{"formula": "Si2H6(ads) on NbSi2(10-12) (Si-term., 3.9 N(CH3)2/nm² preadsorbed)", "case": "simulation cell of 1.53 nm² in the surface plane", "xc": "RPBE//rev-vdW-DF2", "remark": "a rough estimate, and no saddle", "energy barrier for the molecule to penetrate the adlayer, relative to the gas phase [eV]": 1.28}
{"formula": "TiBr4 adsorbed on Al-terminated γ-TiAl(110) precovered with 3.7 CH3CH(CH2)CH3 per nm²", "case": "simulation cell of 1.37 nm² in the surface plane", "xc": "optB88-vdW//rev-vdW-DF2", "remark": "may include a further rebuilding of the surface; a rough estimate, and no saddle", "energy barrier for the molecule to penetrate the adlayer, relative to the gas phase [eV]": 0.77}
{"formula": "SiH4 on Si-terminated TaSi2(10-12) with 7.9 Br atoms per nm² preadsorbed", "case": "simulation cell of 1.53 nm² in the surface plane", "xc": "rev-vdW-DF2", "remark": "the layer has a lower arrangement that the search missed; may include a further rebuilding of the surface; a rough estimate, and no saddle; the path's top lies elsewhere", "energy barrier for the molecule to penetrate the adlayer, relative to the gas phase [eV]": 1.31}
{"formula": "SiH3CH3 adsorbate on delta-Ni2Si(100) indexed with b < a < c, Ni termination, precovered with CH3 at 7.6 nm⁻²", "case": "simulation cell of 1.05 nm² in the surface plane", "xc": "r²SCAN+rVV10//rev-vdW-DF2", "remark": "a rough estimate, and no saddle", "energy barrier for the molecule to penetrate the adlayer, relative to the gas phase [eV]": 0.68}
{"formula": "Si3H8 on Si-terminated Mo3Si(110) with 5.9 I atoms per nm² preadsorbed", "case": "simulation cell of 1.35 nm² in the surface plane", "xc": "r²SCAN+rVV10//rev-vdW-DF2", "remark": "a rough estimate, and no saddle", "energy barrier for the molecule to penetrate the adlayer, relative to the gas phase [eV]": 0.74}
{"formula": "AlH3(N(CH3)3) adsorbed on Al/Ni-terminated NiAl(110) precovered with 3.0 Me-amd per nm²", "case": "1.64 nm² cell, Me-amd: N,N'-dimethylacetamidinate", "xc": "optB88-vdW//rev-vdW-DF2", "remark": "a rough estimate, and no saddle", "energy barrier for the molecule to penetrate the adlayer, relative to the gas phase [eV]": 0.68}